Simulation summary

## Sr3USc2As6 (C2/m)
r2SCAN+rVV10 results
arsenic 4p occupation number per atom: 4.2
occupied As 4p band center relative to the valence band maximum: -1.43 eV

## Ag6SeCl12 (R-3)
r2SCAN+rVV10 results
silver 4d occupation number per atom: 9.7
centre of gravity of the occupied Ag 4d states with respect to the Fermi energy: -2.67 eV
selenium 4p occupation number per atom: 3.0
chlorine 3p occupation number per atom: 5.4
centre of gravity of the occupied Cl 3p states with respect to the Fermi energy: -2.95 eV

## ordered V3Sn0.75Ge0.25 (Pmmm)
r2SCAN meta-GGA results
vanadium 3d occupation number per atom: 4.0
centre of gravity of the occupied V 3d states with respect to the Fermi energy: -1.49 eV
tin 5s occupation number per atom: 1.3
centre of gravity of the occupied Sn 5s states with respect to the Fermi energy: -8.64 eV
tin 5p occupation number per atom: 3.3
centre of gravity of the occupied Sn 5p states with respect to the Fermi energy: -3.47 eV

## YCuW2O8 (P-1)
r2SCAN meta-GGA results
yttrium 4d occupation number per atom: 1.0
occupied Y 4d band center relative to the valence band maximum: -5.47 eV
copper 3d occupation number per atom: 9.6
occupied Cu 3d band center relative to the valence band maximum: -0.82 eV
tungsten 5d occupation number per atom: 3.1
occupied W 5d band center relative to the valence band maximum: -6.45 eV

## YNiIrSi2 (I-4m2)
r2SCAN meta-GGA results
yttrium 4d occupation number per atom: 2.2
centre of gravity of the occupied Y 4d states with respect to the Fermi energy: -3.07 eV
nickel 3d occupation number per atom: 8.8
centre of gravity of the occupied Ni 3d states with respect to the Fermi energy: -2.62 eV
iridium 5d occupation number per atom: 8.1
centre of gravity of the occupied Ir 5d states with respect to the Fermi energy: -3.81 eV

## Sn3Te (P4/mmm)
r2SCAN+rVV10 results
tellurium 5p occupation number per atom: 4.2
centre of gravity of the occupied Te 5p states with respect to the Fermi energy: -3.44 eV

## C14H16N2O6Zn (P21/c)
r2SCAN+rVV10 results
nitrogen 2p occupation number per atom: 3.6
occupied N 2p band center relative to the valence band maximum: -4.19 eV
hydrogen 1s occupation number per atom: 0.6
occupied H 1s band center relative to the valence band maximum: -5.83 eV
zinc 3d occupation number per atom: 10
occupied Zn 3d band center relative to the valence band maximum: -3.95 eV

## Ca4Au5Ge2 (P2/m)
r2SCAN meta-GGA results
gold 5d occupation number per atom: 9.8
centre of gravity of the occupied Au 5d states with respect to the Fermi energy: -4.69 eV
germanium 4s occupation number per atom: 1.6
centre of gravity of the occupied Ge 4s states with respect to the Fermi energy: -8.51 eV
germanium 4p occupation number per atom: 3.5
centre of gravity of the occupied Ge 4p states with respect to the Fermi energy: -2.71 eV

## C22H34O4 (P-1)
r2SCAN+rVV10 results
carbon 2p occupation number per atom: 2.9
occupied C 2p band center relative to the valence band maximum: -4.58 eV
hydrogen 1s occupation number per atom: 0.7
occupied H 1s band center relative to the valence band maximum: -5.07 eV
oxygen 2p occupation number per atom: 4.6
occupied O 2p band center relative to the valence band maximum: -3.43 eV

## SrLaPd2Sb2 (P-3m1)
r2SCAN+rVV10 results
antimony 5s occupation number per atom: 1.6
centre of gravity of the occupied Sb 5s states with respect to the Fermi energy: -9.35 eV
antimony 5p occupation number per atom: 4.0
centre of gravity of the occupied Sb 5p states with respect to the Fermi energy: -2.35 eV

## CuAu6 (R-3m)
r2SCAN meta-GGA results
copper 3d occupation number per atom: 9.8
centre of gravity of the occupied Cu 3d states with respect to the Fermi energy: -2.28 eV
gold 5d occupation number per atom: 9.8
centre of gravity of the occupied Au 5d states with respect to the Fermi energy: -4.37 eV

## NiPd6In5 (Immm)
r2SCAN meta-GGA results
indium 5p occupation number per atom: 2.1
centre of gravity of the occupied In 5p states with respect to the Fermi energy: -3.86 eV

## Zn2In3Ga4 (P-1)
r2SCAN meta-GGA results
zinc 3d occupation number per atom: 9.9
centre of gravity of the occupied Zn 3d states with respect to the Fermi energy: -7.79 eV
indium 5s occupation number per atom: 1.3
centre of gravity of the occupied In 5s states with respect to the Fermi energy: -4.48 eV
indium 5p occupation number per atom: 1.6
centre of gravity of the occupied In 5p states with respect to the Fermi energy: -3.54 eV

## CsYIn2Cl6 (R3)
r2SCAN+rVV10 results
cesium 5p occupation number per atom: 6.0
occupied Cs 5p band center relative to the valence band maximum: -7.20 eV
yttrium 4d occupation number per atom: 1.6
indium 5s occupation number per atom: 1.9
occupied In 5s band center relative to the valence band maximum: -1.88 eV
indium 5p occupation number per atom: 0.8

## Y2BiH3 (C2/m)
r2SCAN meta-GGA results
yttrium 4d occupation number per atom: 2.0
occupied Y 4d band center relative to the valence band maximum: -3.60 eV
bismuth 6s occupation number per atom: 1.6
occupied Bi 6s band center relative to the valence band maximum: -11.03 eV
bismuth 6p occupation number per atom: 3.8
occupied Bi 6p band center relative to the valence band maximum: -2.40 eV

## RbNaAuAs (P21/m)
r2SCAN+rVV10 results
rubidium 4p occupation number per atom: 6.0
occupied Rb 4p band center relative to the valence band maximum: -12.01 eV
gold 5d occupation number per atom: 9.7
occupied Au 5d band center relative to the valence band maximum: -4.00 eV
arsenic 4s occupation number per atom: 1.8
occupied As 4s band center relative to the valence band maximum: -10.03 eV